Calculated properties

| formula | space group | case | functional | molecular H₂ adsorption energy (DFT, r2SCAN) [eV] |
|---|---|---|---|---|
| TbRhH₃ | Cmcm, No. 63 | (010) face | r²SCAN | -0.16 |